First-principles data

PBE run on HfZrTiN3(010) surface (Imm2, no. 44), 4.5 Å film finished: mean nearest-neighbor separation = 2.157 Å, vertical distance between the film's topmost and bottommost nuclei = 2.452 Å, shortest interatomic distance = 2.126 Å
PBE run on AuIn4 (Ccce), (110) surface, 8.6 Å film finished: mean nearest-neighbor separation = 2.835 Å, vertical distance between the film's topmost and bottommost nuclei = 7.464 Å, shortest interatomic distance = 2.811 Å
PBE run on ReFe3(0001) surface (P63/mmc, no. 194), 6.1 Å film (remark: doubtful) finished: mean nearest-neighbor separation = 2.500 Å, vertical distance between the film's topmost and bottommost nuclei = 4.151 Å, shortest interatomic distance = 2.448 Å
PBEsol run on epsilon-TaN(10-10) surface (P-62m, no. 189), 7.5 Å film finished: mean nearest-neighbor separation = 2.076 Å, vertical distance between the film's topmost and bottommost nuclei = 5.595 Å, shortest interatomic distance = 2.044 Å